| formula | system | functional | remark | result |
|---|---|---|---|---|
| amorphous SiO2 with a surface OH density of 4.1 nm⁻² | band of the antisymmetric Si-O stretch of O bonded to two Si (one mode per cell) at the reacting site after the step O-H* + SiHCl3 → O-SiHCl2* + HCl, 1.5 nm² surface cell | rev-vdW-DF2 | one small patch, and a learned potential made the glass; the product may have lower forms | mean bond distance of the stretching bonds 1.626 Å |
| amorphous InGaZnO4 (cooled at 3 K/ps) | O atom (neighbours Ga at 1.83 Å (which has 4 O), Ga at 1.87 Å (3 O), In at 2.19 Å (5 O); 3.03 Å from the defect) at an O vacancy (charge +1; the missing O was bonded to 1 In, 1 Ga and 1 Zn; nearest metals Ga at 1.9 Å, In at 2.1 Å, Zn at 2.2 Å, Ga at 3.6 Å and Ga at 3.7 Å) | HSE06 on r²SCAN geometries | a learned potential made the glass; this form is never the stable one in HSE06 | integrated s spin density within the atom's PAW sphere 0.007 electrons; p-electron spin moment of the atom within its PAW sphere 0.046 electrons |